a-InGaZnO$_4$ model prepared by cooling at 270 K/ps, O atom (neighbours Ga at 1.86 Å (which has 4 O), Zn at 2.05 Å (4 O), In at 2.18 Å (6 O), In at 2.36 Å (6 O); 2.58 Å from the defect) at an O vacancy (charge 0; the missing O was bonded to 1 In, 2 Ga and 1 Zn; nearest metals In at 1.2 Å, Ga at 1.7 Å, Ga at 2.3 Å, Zn at 2.6 Å and In at 3.6 Å) by HSE06 ΔSCF on r²SCAN geometries (remark: not checked against measurements; a learned potential made the glass) -> O 1s core-level shift (CLS) from the mean O binding energy in the pristine film 0.48 eV